Calculated properties

We ran r²SCAN on PdNi2Ga in P4/mmm (on the lattice of PdNi2Al) and found that its lowest q = 0 optical phonon frequency ν_opt (minus sign if imaginary) is 126.0 cm⁻¹.
We ran HSE06 on LaTiP2 in No. 166 (lattice parameters set to LaScP2 values) and found that its DOS near EF (about ±0.2 eV) is 0.434 states/eV per atom.